First-principles data

formula & symmetry & case & functional & remark & ionization potential [eV] \\
\hline
Ag2SiO3 & P212121 & (001) surface, ending in Ag over O, from the bulk band edges & DFT (r2SCAN) & - & 5.2 \\
orthorhombic HgCdS2(010) surface & Pmn21 & half a layer of HgS termination above CdS, from the bulk band edges & r2SCAN+rVV10 & - & 6.5 \\
orthorhombic ScSbTe3(102) surface & Pnma & Te termination above SbTe (out of SbTe3), Te, Sb, Te, Sc, Sc, Te, Sb, 3 Te (out of SbTe3) and Sc, from the bulk band edges & hybrid DFT (HSE06) & - & 4.9 \\
AgCuS & Pnma & (001) surface, ending in S over Ag, from the bulk band edges & hybrid DFT (HSE06) & - & 5.9 \\
Hf3TiO8 & I-42m & (112) surface, ending in 2 O over O, from the bulk band edges & hybrid DFT (HSE06) & - & 8.4 \\
Ca5SnTe6 & C2/m & (101) surface, ending in Ca3SnTe4 (out of Ca5SnTe6) over Ca5SnTe6, from the bulk band edges & r2SCAN+rVV10 & - & 4.8 \\
TiGe2O6 & C2/c & (11-1) surface, ending in O over Ge, from the bulk band edges & DFT (r2SCAN) & - & 8.5 \\
orthorhombic lithium orthoplumbate(110) surface & Cmcm & Li termination above 2 Li, from the bulk band edges & DFT (r2SCAN) & - & 5.4 \\
GaAl3As4 & P-43m & (100) surface, ending in Ga (out of GaAl) over 2 As, from the bulk band edges & hybrid DFT (HSE06) & - & 5.4 \\
orthorhombic CuInTeS(101) surface & I212121 & S termination above In, from the bulk band edges & hybrid DFT (HSE06) & - & 5.7 \\
monoclinic Ca2Fe7O11(110) surface & C2/m & Ca termination above FeO, from the bulk band edges & DFT (r2SCAN) & - & 3.2 \\
BaF4 & P21/m & (010) surface, ending in BaF4 over BaF4, from the bulk band edges & DFT (r2SCAN) & - & 8.0 \\
pyrite-type platinum diphosphide(111) surface & Pa-3 & 3 P termination above P, from the bulk band edges & DFT (r2SCAN) & - & 5.7 \\
monoclinic praseodymium scandium borate(11-1) surface & C2/c & 3 O termination above ScO, from the bulk band edges & hybrid DFT (HSE06) & 4f levels left out & 7.9 \\
monoclinic TlNdP2S7(010) surface & P21/c & S termination above TlS, from the bulk band edges & r2SCAN+rVV10 & 4f levels left out & 6.0 \\
orthorhombic aluminum vanadate(100) surface & C2221 & Al termination above 2 O, from the bulk band edges & DFT (r2SCAN) & - & 8.4 \\
orthorhombic CuMnCrO4(001) surface & Imma & 2 O termination above 2 Cr, from the bulk band edges & DFT (r2SCAN) & - & 4.8 \\
Cu2CdGeSeS3 & Cm & (010) surface, ending in half a plane of CuS over CuS, from the bulk band edges & hybrid DFT (HSE06) & - & 6.1 \\
double perovskite Sr2SmSbO6(10-1) surface & - & O termination above O and O, from the bulk band edges & DFT (r2SCAN) & 4f levels left out & 6.1 \\
tetragonal Ba4P2O(101) surface & I4/mmm & BaO termination above Ba, from the bulk band edges & hybrid DFT (HSE06) & - & 2.4 \\
cubic perovskite potassium manganese fluoride(100) surface & Pm-3m & MnF2 termination above KF, from the bulk band edges & hybrid DFT (HSE06) & - & 5.8 \\
Ag2Ga2Te3Se & C2 & (001) surface, ending in Te over Ga, from the bulk band edges & r2SCAN+rVV10 & - & 5.3 \\
Ca2NiWO6 & P21/c & (010) surface, ending in O over O, from the bulk band edges & hybrid DFT (HSE06) & - & 7.5 \\
orthorhombic InSbS4(101) surface & Imma & half a layer of Sb termination above 3 S, from the bulk band edges & hybrid DFT (HSE06) & - & 6.2 \\